First-principles data

We ran PBE on ordered Sn0.5Ge0.25Si0.25O2 (No. 10) and found that its effective mass of electrons is 0.23 m0.
When Ba2PCl (No. 166) (+3% biaxial strain in the (10-10) plane, other dimensions held) is calculated with PBE, the computed direct band gap is 1.248 eV.
We ran PET-MAD-S 1.6 (machine-learned potential) on ordered LiSrP0.5As0.5 (No. 25) and found that its V/N is 23.3 Å³/atom.
We ran PBEsol on La5Sb3 (No. 193) (remark: doubtful) and found that its D(E) averaged from about 0.4 eV below to about 0.4 eV above EF is 1.047 states/eV per atom.